Calculated properties

According to r2SCAN meta-GGA, interstitial Al diffusion in zircon-type HfSiO4 (q=+1) (remark: this method missed its lab check) has a migration barrier (in all three dimensions) of 1.76 eV.
According to r2SCAN+U, a (311)-oriented surface of double perovskite Sr2CoNbO6 (Fm-3m) (terminated by a half layer of Nb over SrO3, from the bulk band edges) has an ionization energy of 5.8 eV.
At the HSE06 hybrid DFT level, a chemically disordered alloy of Pb0.933Zn0.067Te (Fm-3m) (remark: The cell didn't keep the structure that is given, since its atoms moved up to 1.3 Å from their sites, so its values are those of a distorted form) shows a computed band gap of 1.3 eV.
At the r2SCAN meta-GGA level, a (010)-oriented surface of Ta2O5 (Pmmn) (terminated by O over TaO) shows a surface energy of 0.8 J/m².
At the r2SCAN meta-GGA level, a (010)-oriented surface of ordered Sc0.5Al0.5N (Pmc21) (terminated by ScN over Al) shows an outer atoms move out from slab middle (N) of -0.07 Å and an outer atoms move out from slab middle (Sc) of -0.07 Å.
According to r2SCAN+rVV10, a (011)-oriented surface of C24H32CuN4O6 (P-1) (terminated by 2 H (out of C2H3) over O, H (out of 3 H), 2 H (out of 3 H), 2 H, C, N, C2H (out of C2H3) and 2 C) has a surface energy of 0.2 J/m².
According to r2SCAN meta-GGA, the (010) surface of AgCuNi2F8 (Cmmm) (ending in F over F and AgCuNi2F4) has a tensile surface stress averaged over directions of 1.3 N/m.
According to r2SCAN meta-GGA, a (001)-oriented surface of Sc3PN (Cmcm) (terminated by a half layer of ScP over Sc) has a tensile surface stress averaged over directions of 0.7 N/m.